First-principles data

Q: What does GGA-PBE give for hcp Ru?
A: The density of states N(E) averaged over approximately EF ± 0.2 eV is 0.843 states/eV per atom.

Task: estimate the GGA-PBEsol result for Pd4SiGe3 (Pm) (on the lattice of Ni4SiGe3).
Answer: density of states N(E) averaged over approximately EF ± 0.2 eV 0.234 states/eV per atom

Task: estimate the GGA-PBE result for Fe2CoPt5Ni2 (P4mm) (+1% biaxial strain in the (100) plane).
Answer: density of states N(E) averaged over approximately EF ± 0.2 eV 1.090 states/eV per atom, spin polarization around the Fermi energy -52.24 %, largest atomic spin magnetic moment 2.987 μ_B, strain energy 3.286 meV/atom and mean in-plane stress σ∥ (positive = tensile) 3.894 GPa

Task: estimate the GGA-PBE result for Pd2GeSi (Pmn21) (+1.5% uniaxial strain along [001], other dimensions held).
Answer: density of states N(E) averaged over approximately EF ± 0.2 eV 0.284 states/eV per atom, strain energy 2.156 meV/atom and σ (uniaxial, tension positive) 2.881 GPa

Q: What does GGA-PBE give for Ta2CSi (R-3m)?
A: The density of states N(E) averaged over approximately EF ± 0.2 eV is 0.661 states/eV per atom and the average electron speed at the Fermi level is 5.103 10⁵ m/s.

Q: What does GGA-PBEsol give for TaWMo2C4 (P-6m2) (+3% uniaxial strain along [1-100])?
A: The density of states N(E) averaged over approximately EF ± 0.2 eV is 0.308 states/eV per atom, the strain energy is 3.858 meV/atom and the σ (uniaxial, tension positive) is 4.066 GPa.

Task: estimate the GGA-PBE result for TiGe2 (I4/mmm).
Answer: density of states N(E) averaged over approximately EF ± 0.2 eV 0.918 states/eV per atom, average electron speed at the Fermi level 4.232 10⁵ m/s and relative total energy (Fddd phase taken as zero) 165.4 meV/atom

Task: estimate the r²SCAN result for Al2Sn (I4/mmm) (remark: doubtful).
Answer: density of states N(E) averaged over approximately EF ± 0.2 eV 0.391 states/eV per atom and average electron speed at the Fermi level 13.09 10⁵ m/s

Q: What does WC give for BaTaO3 (Pm-3m)?
A: The density of states N(E) averaged over approximately EF ± 0.2 eV is 0.240 states/eV per atom.

Task: estimate the GGA-PBEsol result for BaIn (Pm-3m).
Answer: density of states N(E) averaged over approximately EF ± 0.2 eV 0.848 states/eV per atom and average electron speed at the Fermi level 4.891 10⁵ m/s

Q: What does GGA-PBEsol give for a sheet of TaWTe4 (+1.5% biaxial strain in its plane)?
A: The density of states N(E) averaged over approximately EF ± 0.2 eV is 0.663 states/eV per atom, the strain energy is 3.937 meV/atom and the average in-plane stress (tensile positive) is 1.247 N/m.

Task: estimate the LDA result for SnSeTe (P3m1) (+2% biaxial strain in the (0001) plane, other dimensions held).
Answer: density of states N(E) averaged over approximately EF ± 0.2 eV 0.547 states/eV per atom and average electron speed at the Fermi level 7.204 10⁵ m/s

Task: estimate the GGA-PBEsol result for CoAg2Cu (P-6m2).
Answer: density of states N(E) averaged over approximately EF ± 0.2 eV 0.766 states/eV per atom, average electron speed at the Fermi level 4.174 10⁵ m/s, spin polarization around the Fermi energy -59.83 % and largest atomic spin magnetic moment 1.835 μ_B

Q: What does BLYP give for RuNi (P4/mmm) (+3% uniaxial strain along [100], other dimensions held)?
A: The density of states N(E) averaged over approximately EF ± 0.2 eV is 1.371 states/eV per atom and the average electron speed at the Fermi level is 3.776 10⁵ m/s.

Task: estimate the r²SCAN result for Fe3Co2Ni (P4/mmm) (-3.6% biaxial strain in the (001) plane).
Answer: density of states N(E) averaged over approximately EF ± 0.2 eV 0.716 states/eV per atom, spin polarization around the Fermi energy -61.53 % and largest atomic spin magnetic moment 3.022 μ_B

Q: What does GGA-PBE give for Be5Hf (P6/mmm)?
A: The density of states N(E) averaged over approximately EF ± 0.2 eV is 0.229 states/eV per atom, the VRH shear modulus G is 116.7 GPa, the Hill Young's modulus EH is 270.2 GPa, the single-crystal elastic constant C11 is 256.7 GPa, the single-crystal elastic constant C12 is 87.17 GPa and the single-crystal elastic constant C13 is 54.62 GPa.

Q: What does GGA-PBEsol give for TiTa2NbC4 (Cm) (-3% biaxial strain in the (010) plane)?
A: The density of states N(E) averaged over approximately EF ± 0.2 eV is 0.307 states/eV per atom, the strain energy is 44.21 meV/atom and the mean in-plane stress σ∥ (positive = tensile) is -22.60 GPa.

Q: What does LDA give for CdVO2S (P4/mmm)?
A: The density of states N(E) averaged over approximately EF ± 0.2 eV is 0.471 states/eV per atom, the spin polarization around the Fermi energy is 26.56 % and the largest atomic spin magnetic moment is 0.429 μ_B.

Task: estimate the LDA result for HfTiNb2N4 (P2/m) (-0.75% biaxial strain in the (001) plane).
Answer: density of states N(E) averaged over approximately EF ± 0.2 eV 0.398 states/eV per atom

Task: estimate the LDA result for SnZnS2 (P4mm).
Answer: density of states N(E) averaged over approximately EF ± 0.2 eV 0.196 states/eV per atom and average electron speed at the Fermi level 4.297 10⁵ m/s

Q: What does GGA-PBEsol give for Fe4InAlB4 (Cmmm) (remark: not the ground state)?
A: The density of states N(E) averaged over approximately EF ± 0.2 eV is 0.562 states/eV per atom, the spin polarization around the Fermi energy is -11.89 % and the largest atomic spin magnetic moment is 1.148 μ_B.

Q: What does optB86b-vdW give for Pd2In (P6_3/mmc) (at 6 GPa)?
A: The density of states N(E) averaged over approximately EF ± 0.2 eV is 0.344 states/eV per atom.

Q: What does GGA-PBEsol give for LaO (Fm-3m) (on the lattice of SmO)?
A: The density of states N(E) averaged over approximately EF ± 0.2 eV is 0.439 states/eV per atom, the average electron speed at the Fermi level is 7.779 10⁵ m/s, the VRH shear modulus G is 76.94 GPa, the Hill Young's modulus EH is 205.3 GPa, the single-crystal elastic constant C11 is 415.9 GPa and the single-crystal elastic constant C12 is 101.2 GPa.

Q: What does GGA-PBE give for Ta3NbC4 (Pmmm) (+0.75% uniaxial strain along [001]) (remark: doubtful: the k-mesh, or the interpolation on it, may be too coarse)?
A: The density of states N(E) averaged over approximately EF ± 0.2 eV is 0.317 states/eV per atom.